Within r2SCAN meta-GGA, a dangling bond on a Si atom bonded to three O, with Br added, near the interface of SiO$_{2}$ on Si(110) (z = 4.3 Å into amorphous SiO$_{2}$, with z = 0 at interface 2) (remark: one site in one model; shallow levels aren't counted; a lower structure may be missing) is found to have an equilibrium charge state for any Fermi level position in the Si gap of 0.00 e.
Within HISS, a Si monovacancy near the interface between HfSiO$_{4}$ and Si(001) (0.4 Å into the Si from interface 1, the upper (001) face of Si against HfSiO4, at a site bonded to 2 O + 2 Si) (remark: one site in one model; shallow levels aren't counted; includes a wider rearrangement of the stack) is found to have an equilibrium charge state for any Fermi level position in the Si gap of 0.00 e.